When MgZnO₂ (Pmc21) with 6.25% of the Zn sites occupied by Ta (1.3×10²¹ cm⁻³) (chemically ordered alloy, supercell of neutral dopants, lattice constants from undoped r2SCAN, m dopant site, SOC not included) is calculated with LAK on r²SCAN geometries (remark: not checked against measurements; another form is close in energy, and other methods may prefer it; its carriers are neither clearly free nor bound), the ⟨E⟩ − E_VBM of the lowest Ta d conduction-band level is 4.54 eV, the E_min(Ta d, CB) − E_VBM is 4.37 eV, the E_top − E_VBM of the lowest Ta d resonance in the conduction band is 4.80 eV, the occupation of the lowest Ta d level in the conduction band is 0.0 % and the Ta character of the lowest Ta d-derived conduction-band level is 67 %.